Simulation summary

Mg on C's site in 3C-SiC (F-43m) (charge +1, 1 unpaired electron, Mg relaxed off the site, like an interstitial beside a vacancy, no free-carrier scattering, 1e20 defects/cm³) was studied in HSE06 (partly with r2SCAN force constants) + T-matrix and Boltzmann transport (remark: the same calculation in r2SCAN missed its lab check on dopants that give free carriers; the defect's scattering is probably a little low; leaves out scattering by the defect's spin or reorientation; rough, as its electronic state depends on the k-points), where its mean phonon scattering rate at 2 THz due solely to defect-induced IFC changes equals 1.7 ns⁻¹, its mean phonon scattering rate at 3 THz due solely to defect-induced IFC changes equals 31 ns⁻¹, its mean phonon scattering rate at 4 THz due solely to defect-induced IFC changes equals 210 ns⁻¹, its mean phonon scattering rate at 6 THz due solely to defect-induced IFC changes equals 240 ns⁻¹, its mean phonon scattering rate at 8 THz due solely to defect-induced IFC changes equals 200 ns⁻¹ and its mean phonon scattering rate at 12 THz due solely to defect-induced IFC changes equals 180 ns⁻¹.
A niobium-for-zinc substitution in rhombohedral GaInZnO₄ (R3m) (ordered model, q = +3, n_def = 1×10²⁰ cm⁻³, without phonon-carrier scattering) was studied in r2SCAN + T-matrix and Boltzmann transport (remark: this method missed its lab check on dopants that give free carriers; the defect's scattering is probably a little low; the real, disordered material conducts heat much less well), where its mean phonon scattering rate at 0.5 THz due solely to defect-induced IFC changes equals 0.064 ns⁻¹, its mean phonon scattering rate at 1 THz due solely to defect-induced IFC changes equals 1.7 ns⁻¹ and its mean phonon scattering rate at 2 THz due solely to defect-induced IFC changes equals 180 ns⁻¹.
Within HSE06 (partly with r2SCAN force constants) + T-matrix and Boltzmann transport, an iron-for-gallium substitution in β-Ga₂O₃ (C2/m) (Ga octahedral site, q=+1, 2 unpaired spins, no phonon scattering by free carriers, 1E20 cm-3) (remark: the same calculation in r2SCAN missed its lab check on dopants that give free carriers; the defect's scattering is probably a little low; leaves out scattering by the defect's spin or reorientation; the change in the bonds probably reaches beyond the atoms calculated; the longest shear waves are probably too slow) is found to have a mean phonon scattering rate at 1 THz due solely to defect-induced IFC changes of 0.069 ns⁻¹.
A magnesium-for-silicon substitution in zinc-blende Ge₀.₅Si₀.₅ (F4̄3m) (ordered host lattice, charge-neutral defect with 2 unpaired electron spins, N_defect = 1 x 10^20 cm^-3) was studied in PBEsol (partly with r2SCAN force constants) + T-matrix and Boltzmann transport (remark: the same calculation in r2SCAN missed its lab check; leaves out scattering by the defect's spin or reorientation; the change in the bonds probably reaches beyond the atoms calculated; rough, as its electronic state depends on the k-points; the real, disordered material conducts heat much less well), where its mean phonon scattering rate at 0.5 THz due solely to defect-induced IFC changes equals 0.077 ns⁻¹, its mean phonon scattering rate at 1 THz due solely to defect-induced IFC changes equals 1.5 ns⁻¹, its mean phonon scattering rate at 1.5 THz due solely to defect-induced IFC changes equals 17 ns⁻¹, its mean phonon scattering rate at 2 THz due solely to defect-induced IFC changes equals 140 ns⁻¹, its mean phonon scattering rate at 3 THz due solely to defect-induced IFC changes equals 87 ns⁻¹ and its mean phonon scattering rate at 4 THz due solely to defect-induced IFC changes equals 87 ns⁻¹.
Within HSE06 (partly with r2SCAN force constants) + T-matrix and Boltzmann transport, the nitrogen interstitial in c-BP (q = -1, n_def = 1 × 10²⁰ cm⁻³, no scattering by free carriers) (remark: the same calculation in r2SCAN missed its lab check on dopants that give free carriers; from a small supercell, whose images affect the defect strongly; rough, as an atom is too loosely held to be harmonic) is found to have a mean phonon scattering rate at 1.5 THz due solely to defect-induced IFC changes of 0.026 ns⁻¹, a mean phonon scattering rate at 2 THz due solely to defect-induced IFC changes of 0.10 ns⁻¹, a mean phonon scattering rate at 3 THz due solely to defect-induced IFC changes of 1.4 ns⁻¹, a mean phonon scattering rate at 4 THz due solely to defect-induced IFC changes of 120 ns⁻¹, a mean phonon scattering rate at 6 THz due solely to defect-induced IFC changes of 32 ns⁻¹ and a mean phonon scattering rate at 8 THz due solely to defect-induced IFC changes of 76 ns⁻¹.
N on Sb's site in AlSb (F-43m) (charge -1, 1 unpaired electron, no free-carrier scattering, 1e20 defects/cm³) was studied in PBEsol (partly with r2SCAN force constants) + T-matrix and Boltzmann transport (remark: the same calculation in r2SCAN missed its lab check on dopants that give free carriers; the defect's scattering is probably a little low; leaves out scattering by the defect's spin or reorientation), where its mean phonon scattering rate at 0.5 THz due solely to defect-induced IFC changes equals 0.18 ns⁻¹, its mean phonon scattering rate at 1 THz due solely to defect-induced IFC changes equals 4.1 ns⁻¹, its mean phonon scattering rate at 1.5 THz due solely to defect-induced IFC changes equals 23 ns⁻¹, its mean phonon scattering rate at 2 THz due solely to defect-induced IFC changes equals 90 ns⁻¹ and its mean phonon scattering rate at 3 THz due solely to defect-induced IFC changes equals 73 ns⁻¹.
Within r2SCAN + T-matrix and Boltzmann transport, an iridium substitutional in Ge-I (q = -1, n_def = 1 × 10²⁰ cm⁻³, no scattering by free carriers) (remark: this method missed its lab check on dopants that give free carriers; rough, as its electronic state depends on the k-points) is found to have a mean phonon scattering rate at 0.5 THz due solely to defect-induced IFC changes of 1.9 ns⁻¹, a mean phonon scattering rate at 1 THz due solely to defect-induced IFC changes of 530 ns⁻¹, a mean phonon scattering rate at 1.5 THz due solely to defect-induced IFC changes of 40 ns⁻¹, a mean phonon scattering rate at 2 THz due solely to defect-induced IFC changes of 44 ns⁻¹, a mean phonon scattering rate at 3 THz due solely to defect-induced IFC changes of 60 ns⁻¹ and a mean phonon scattering rate at 4 THz due solely to defect-induced IFC changes of 13 ns⁻¹.